First-principles data

compound, symmetry, case, functional, bulk modulus [GPa]
ZrAlB4, Pmmm, superlattice period 1 + 1, DFT-PBEsol, 226
Y2Rh2PbSi, Imma, -, DFT-PBEsol, 93